{"formula": "HgInBF4", "sg": "C2/m", "xc": "r2SCAN+rVV10", "average electron effective mass [m0]": 0.62}
{"formula": "CoBO3", "sg": "P-1", "xc": "r2SCAN+U", "average electron effective mass [m0]": 35.00}
{"formula": "Ca2BiCrO6", "sg": "P21/m", "xc": "r2SCAN+U", "average electron effective mass [m0]": 0.76}
{"formula": "SrMg2MnH8", "sg": "P-3m1", "xc": "DFT (r2SCAN)", "average electron effective mass [m0]": 3.80}
{"formula": "Li4Ge9O20", "sg": "C2", "xc": "DFT (r2SCAN)", "average electron effective mass [m0]": 0.41}
{"formula": "LiCd2CrF8", "sg": "Cmmm", "xc": "r2SCAN+U", "average electron effective mass [m0]": 1.80}
{"formula": "BH3Se", "sg": "Pmc21", "xc": "r2SCAN+rVV10", "average electron effective mass [m0]": 0.69}
{"formula": "CsRb2Au3", "sg": "P4/mmm", "xc": "DFT (r2SCAN)", "average electron effective mass [m0]": 0.27}
{"formula": "Cu4O(PO4)2", "sg": "Pnma", "xc": "DFT (r2SCAN)", "average electron effective mass [m0]": 4.00}
{"formula": "LuBi2O4I", "sg": "P4/mmm", "xc": "DFT (r2SCAN)", "average electron effective mass [m0]": 0.24}
{"formula": "argyrodite Cu8SiSe6", "sg": "Pmn21", "xc": "DFT (r2SCAN)", "average electron effective mass [m0]": 0.19}
{"formula": "PbSn3Br8", "sg": "R-3m", "xc": "r2SCAN+rVV10", "average electron effective mass [m0]": 0.48}